Calculated properties

formula & symmetry & case & method & remark & surface energy [J m-2] & lab value \\
\hline
Fe5Co & P4/mmm & (103) surface & r²SCAN & - & 2.63 & - \\
hcp Pd(0001) slab & - & - & r²SCAN & - & 1.46 & Pd (fcc, Fm-3m): mean surface energy 2.1 J/m² \\
Sc6TcBi2 & P-62m & (11-21) surface & r²SCAN & - & 1.22 & - \\
hexagonal BaPd$_3$Au$_2$(11$\bar{2}$0) slab & P6/mmm & - & r²SCAN & - & 1.13 & - \\
orthorhombic SrMgF$_4$(010) slab & Cmc2$_1$ & - & r2SCAN+rVV10 & - & 0.57 & - \\
orthorhombic Ca$_2$PbO$_4$(010) slab & Pbam & - & r2SCAN+rVV10 & - & 1.41 & - \\
orthorhombic Hf$_3$PtN(121) slab & Pnma & - & r²SCAN & - & 2.28 & - \\
rhombohedral Ba$_3$La$_4$O$_9$(01$\bar{1}$2) slab & R3 & - & r²SCAN & perhaps lowered by a distortion & 0.72 & - \\
phenacite-type Ge$_3$N$_4$(10$\bar{1}$0) slab & - & - & r²SCAN & may be polar & 1.77 & - \\
rhombohedral InAsO$_3$(21$\bar{3}$1) slab & R3m & - & r²SCAN & - & 0.87 & - \\
AgZn2InTe4 & I-42m & (110) surface & r²SCAN & - & 0.29 & - \\
monoclinic CaAl$_2$O$_4$(10$\bar{1}$) slab & P2$_1$ & - & r²SCAN & - & 1.17 & - \\
Pd3Ge2 & Cmcm & (100) surface & r2SCAN+rVV10 & - & 1.41 & - \\
wurtzite-derived Mg2SbN3 & Cmc21 & (001) surface & r²SCAN & may be polar & 1.68 & - \\
CuGaSeS & Cc & (11-1) surface & r²SCAN & - & 0.49 & - \\
monoclinic Cu$_2$CdSnSe$_2$S$_2$(100) slab & C2 & - & r2SCAN+rVV10 & - & 0.44 & - \\
Hf2ZrN4 & Pnma & (101) surface & r2SCAN+rVV10 & - & 2.15 & - \\
orthorhombic RuIr$_2$(051) slab & Immm & - & r²SCAN & - & 2.92 & - \\
rhombohedral AlS(0001) slab & R3m & - & r²SCAN & - & 0.03 & - \\
monoclinic ZnMoO$_2$(10$\bar{1}$) slab & C2/m & - & r²SCAN & - & 1.17 & - \\
Sc6Co5 & Immm & (100) surface & r²SCAN & - & 1.75 & - \\
NaTmGeO4 & Pnma & (301) surface & r²SCAN & - & 1.24 & - \\
orthorhombic BaCu$_2$SnSe$_4$(011) slab & Ama2 & - & r²SCAN & may be polar & 0.41 & - \\
tetragonal Fe$_3$Co$_7$(111) slab & P4/mmm & - & r2SCAN+rVV10 & - & 3.10 & - \\